Computed values

Calculations on SnSiGe$_{2}$ in #156 with PBEsol yield an electronic DOS in a window of about ±0.4 eV centered on the Fermi energy of 0.124 states/eV per atom.
Calculations on a neutral P vacancy defect (site 1 of 2) in Y$_{4}$P$_{3}$Se in #139 (simulation box of 32 atoms) with r²SCAN yield an electronic DOS in a window of about ±0.4 eV centered on the Fermi energy of 0.250 states/eV per atom.
With PBEsol, we obtain for a Zr-on-Hf substitution in Hf$_{6}$CN in #163 (substitution level 1/24) an electronic DOS in a window of about ±0.4 eV centered on the Fermi energy of 0.747 states/eV per atom.
Calculations on a neutral Pd vacancy defect (site 1 of 3) in Pd$_{5}$Te in #65 (simulation box of 36 atoms) with PBEsol yield an electronic DOS in a window of about ±0.4 eV centered on the Fermi energy of 0.779 states/eV per atom.
With LDA, we obtain for a S-on-Se substitution (site 1 of 4) in Ti$_{2}$NbMoSe$_{8}$ in #1 (substitution level 1/32) an electronic DOS in a window of about ±0.4 eV centered on the Fermi energy of 0.550 states/eV per atom.
Calculations on a Ca-on-La substitution in La$_{4}$Si$_{3}$ in #220 (x_Ca = 12.5%) with r²SCAN yield an electronic DOS in a window of about ±0.4 eV centered on the Fermi energy of 0.654 states/eV per atom.
Calculations on a Br-on-B substitution (site 2 of 3) in YB$_{4}$ (yttrium tetraboride) in #127 (x_Br = 6.25%) with HSE06 yield an electronic DOS in a window of about ±0.4 eV centered on the Fermi energy of 0.172 states/eV per atom.
Calculations on Mo₂ReSe₈W in Pm, No. 6 with r2SCAN+D3(BJ)-ATM yield an electronic DOS in a window of about ±0.4 eV centered on the Fermi energy of 0.451 states/eV per atom.
With r²SCAN, we obtain for a Pd-on-Si substitution in A15 trimolybdenum silicide (x_Pd = 12.5%) an electronic DOS in a window of about ±0.4 eV centered on the Fermi energy of 0.462 states/eV per atom.
With r2SCAN+rVV10, we obtain for a Mn-on-Pt substitution in Pt$_{3}$In$_{7}$ in #229 (substitution level 1/12) an electronic DOS in a window of about ±0.4 eV centered on the Fermi energy of 0.267 states/eV per atom, a spin polarisation in the vicinity of the Fermi level of -15.42 % and a maximum site-projected spin moment of 3.749 μB.
With HSE06, we obtain for a neutral Sb-on-P antisite in Ti$_{4}$C$_{2}$SbP in #187 (simulation box of 32 atoms) an electronic DOS in a window of about ±0.4 eV centered on the Fermi energy of 0.407 states/eV per atom.
With HSE06, we obtain for the neutral Ge self-interstitial in Co$_{3}$NiGe$_{8}$ in #5 (simulation box of 36 atoms) an electronic DOS in a window of about ±0.4 eV centered on the Fermi energy of 0.220 states/eV per atom.
With SOGGA, we obtain for a Ga-on-Si substitution (3-fold site) in ZrPtSi$_{2}$ in #63 (substitution level 1/36) an electronic DOS in a window of about ±0.4 eV centered on the Fermi energy of 0.260 states/eV per atom.
With HSE06, we obtain for HfCo$_{2}$BGe in #107 an electronic DOS in a window of about ±0.4 eV centered on the Fermi energy of 0.260 states/eV per atom.
Calculations on an Y-on-La substitution (next to 4 Ag and 8 Si) in La$_{2}$AgSi$_{3}$ in #69 (substitution level 1/8) with BEEF-vdW yield an electronic DOS in a window of about ±0.4 eV centered on the Fermi energy of 0.421 states/eV per atom.
With MS-B86bl, we obtain for Pb substituting for In in InTe in Fm-3m (1 in 16) an electronic DOS in a window of about ±0.4 eV centered on the Fermi energy of 0.437 states/eV per atom.
With HSE06, we obtain for Pd substituting for Pt in LaPt4Ag in F-43m (1 in 16) an electronic DOS in a window of about ±0.4 eV centered on the Fermi energy of 0.486 states/eV per atom.
With OFR2, we obtain for Mg$_{5}$YAg$_{6}$ in #10 an electronic DOS in a window of about ±0.4 eV centered on the Fermi energy of 0.347 states/eV per atom.
With r²SCAN, we obtain for In$_{3}$GaP$_{2}$Sb$_{2}$ in #6 an electronic DOS in a window of about ±0.4 eV centered on the Fermi energy of 0.081 states/eV per atom.
Calculations on a Cl-on-Se substitution (site 1 of 3) in La$_{8}$Ge$_{3}$Se$_{5}$ in #166 (substitution level 1/10) with HISS yield an electronic DOS in a window of about ±0.4 eV centered on the Fermi energy of 0.249 states/eV per atom.
With N12, we obtain for TaSn$_{3}$S$_{4}$Se$_{4}$ in #6 an electronic DOS in a window of about ±0.4 eV centered on the Fermi energy of 0.233 states/eV per atom.
Calculations on Mn substituting for Ir in BaIrNiSi2 in I-4m2 (1 in 5) with r²SCAN yield an electronic DOS in a window of about ±0.4 eV centered on the Fermi energy of 0.435 states/eV per atom.
Calculations on the neutral La self-interstitial in La$_{4}$Cu$_{3}$S$_{4}$O$_{4}$ in #42 (simulation box of 30 atoms) with r²SCAN yield an electronic DOS in a window of about ±0.4 eV centered on the Fermi energy of 0.122 states/eV per atom.
Calculations on an Au-on-Pd substitution in LuPd$_{2}$Si$_{2}$ in #139 (substitution level 1/10) with r²SCAN yield an electronic DOS in a window of about ±0.4 eV centered on the Fermi energy of 0.425 states/eV per atom.